Simulation summary

Within DFT-HSE06, a nearest-neighbor H_i–H_i pair in h-boron nitride in P63/mmc (S = 1/2 center of roughly Cs symmetry in charge state +1, lattice constants from experiment) (remark: this charge is never the stable one) is found to have a total spin population on the B atoms of 0.09 electrons, a total spin population on the H atoms of 0.35 electrons and a total spin population on the N atoms of 0.55 electrons.
Within r2SCAN on HSE06 geometries, a nearest-neighbor B_Si–Mn_i pair in silicon (q = +1, S = 5/2, approximately C_3v symmetry) is found to have a total spin population on the B atoms of 0.07 electrons, a total spin population on the Mn atoms of 3.82 electrons and a total spin population on the Si atoms of 1.10 electrons.